Computed values

crystal & case & functional & remark & result \\
\hline
amorphous Ga-Zn-O with Ga:Zn = 1:1 & Zn atom (bonded to 3 O at 1.90 to 1.94 Å), defect-free, melt-quenched sample 5 & r²SCAN with semicore states & such values missed their lab check; a learned potential made the glass & quadrupole coupling C_Q of ⁶⁷Zn 51.7 MHz \\
amorphous In-Zn-O with In:Zn = 2:1 & Zn atom (bonded to 4 O; 3.85 Å from the defect) at interstitial H (charge -1; as a hydroxyl; nearest metals Zn at 2.5 Å, In at 2.5 Å, Zn at 2.5 Å, In at 2.9 Å and Zn at 3.1 Å) & HSE06 on r²SCAN geometries & such values missed their lab check; a learned potential made the glass; it may ionize in a larger cell; metals trap two of the electrons, and in HSE06 such forms are almost never as stable as charge +1 & quadrupole coupling C_Q of ⁶⁷Zn 35.1 MHz \\
amorphous Ga-Zn-O with Ga:Zn = 1:2 & Zn atom (bonded to 4 O at 1.92 to 2.08 Å), defect-free, melt-quenched sample 3 & LAK on r²SCAN geometries & such values missed their lab check; a learned potential made the glass & quadrupole coupling C_Q of ⁶⁷Zn 20.5 MHz \\
amorphous Ga-Zn-O with Ga:Zn = 1:5 & Zn atom (bonded to 4 O; 3.79 Å from the defect) at interstitial H (charge -1; as a hydroxyl; nearest metals Ga at 2.4 Å, Zn at 2.4 Å, Zn at 2.8 Å, Zn at 3.0 Å and Zn at 3.1 Å) & HSE06 on r²SCAN geometries & such values missed their lab check; a learned potential made the glass; metals trap two of the electrons, and in HSE06 such forms are almost never as stable as charge +1; includes a lasting rearrangement of the glass & quadrupole coupling C_Q of ⁶⁷Zn 18.8 MHz \\
amorphous In-Zn-O with In:Zn = 1:5 & Zn atom (bonded to 3 O and 1 H; to 4 O without the defect; 1.88 Å from the defect) at an O vacancy holding one H (charge -1; as H on metal; the missing O was bonded to 4 Zn; nearest metals Zn at 1.9 Å, Zn at 1.9 Å, Zn at 2.0 Å, Zn at 2.5 Å and In at 3.0 Å) & HSE06 on r²SCAN geometries & such values missed their lab check; a learned potential made the glass; it may ionize in a larger cell; metals trap two of the electrons, and in HSE06 such forms are almost never as stable as charge +1 & quadrupole coupling C_Q of ⁶⁷Zn 29.1 MHz \\
amorphous In-Zn-O with In:Zn = 5:1 & Zn atom (bonded to 4 O at 1.97 to 2.09 Å), defect-free, melt-quenched sample 3 & LAK on r²SCAN geometries & such values missed their lab check; a learned potential made the glass & quadrupole coupling C_Q of ⁶⁷Zn -22.1 MHz \\
amorphous In-Zn-O with In:Zn = 1:3 & Zn atom (with a share of the trapped electrons; neighbours O at 1.97, 2.19 and 2.20 Å; nearest metal Zn at 2.45 Å; 2.84 Å from the defect) at interstitial H (charge -1; as a hydroxyl; nearest metals Zn at 2.5 Å, Zn at 2.6 Å, Zn at 2.7 Å, Zn at 2.7 Å and Zn at 2.8 Å) & HSE06 on r²SCAN geometries & such values missed their lab check; a learned potential made the glass; it may ionize in a larger cell; metals trap two of the electrons, and in HSE06 such forms are almost never as stable as charge +1; includes a lasting rearrangement of the glass & quadrupole coupling C_Q of ⁶⁷Zn -31.2 MHz; field-gradient asymmetry η 0.40 \\
amorphous In-Zn oxide (In:Zn = 1:2) & Zn atom (bonded to 3 O and 1 H; to 5 O without the defect; 1.73 Å from the defect) at an O vacancy holding one H (charge -1; as H on metal; the missing O was bonded to 4 Zn; nearest metals Zn at 1.7 Å, Zn at 1.7 Å, Zn at 1.9 Å, Zn at 2.3 Å and Zn at 3.2 Å) & LAK on r²SCAN geometries & such values missed their lab check; a learned potential made the glass; it may ionize in a larger cell; metals trap two of the electrons, and in HSE06 such forms are almost never as stable as charge +1; the sign means little, as η is near 1 & quadrupole coupling C_Q of ⁶⁷Zn 16.4 MHz \\